intermetallic MnPd3Ni4 (Immm, orthorhombic) / r2SCAN / net magnetic moment μ: 1.01 Bohr magnetons per atom
Na4BaAs2 (R-3m) / HSE06 / calculated band gap: 1.21 eV
Mg6Ag2Ga (P-3m1) / PET-MAD-S 1.6 (machine-learned potential) / V/N: 19.4 A^3/atom
barium carbide (Ba3C) (Cmme, orthorhombic) / MACE-MPA-0 (machine-learned potential) (remark: doubtful: it relaxed to a cell whose proportions differ from the given one's by over 8%) / V/N: 41.9 A^3/atom